With GGA-PBEsol, we obtain for the (10-10) surface of Al5Si (space group P-62m) (12.7 Å film) (remark: doubtful) a DOS within ~0.2 eV of E_F of 0.425 states/eV per atom. Calculations on orthorhombic As2CaCu2F2Pb (space group Imma, no. 74) with DFT-LDA (remark: doubtful: it includes the strain energy of another functional's geometry) yield a formation energy from the elements of -1.38 eV/atom. With HSE, we obtain for a Te dopant on an Al site (Te_Al) (4-fold site) in sillimanite (Al2O5Si) (substituted fraction x = 1/16) an a of 7.843 Å, a b lattice parameter of 5.793 Å, a c-axis lattice parameter of 7.390 Å, a doped-site bond distance d_avg, averaged over the 4 nearest neighbours of 2.135 Å and a relative change in volume per atom of 1.018 %. Calculations on tetragonal Ru5Si4Ti (space group P4/mmm, no. 123) with MACE-MPA-0 (machine-learned potential) yield a c44 of 92.35 GPa, a polycrystalline Poisson's ratio ν (Hill average) of 0.319, a polycrystalline longitudinal sound velocity of 7.168 km/s, a polycrystalline transverse sound velocity of 3.696 km/s and a Debye temperature from elastic constants of 525.2 K. Calculations on tetragonal Cr3Ga2Mn (space group P4mm, no. 99) with rMS-RPBEl yield a DOS within ~0.4 eV of E_F of 0.738 states/eV per atom. With HSE, we obtain for an As dopant on a Se site (As_Se) (next to 3 Cr and 1 Mn) in tetragonal AgCr4MnSe8 (space group I-4m2, no. 119) (substituted fraction x = 1/16) a total spin moment per cell of 31.02 μ_B and a largest local magnetic moment (spin contribution) of 4.407 μ_B. With HSEsol, we obtain for an atomically thin sheet of orthorhombic ordered CrSeCl0.5I0.5 (space group Pmm2, no. 25) (1-layer) (remark: doubtful) an electron affinity of 5.77 eV. Calculations on an atomically thin sheet of monoclinic Hf3Se10Ta2 (space group C2/m, no. 12) (1-layer) with r2SCAN+D3(BJ) yield a work function φ of 5.28 eV.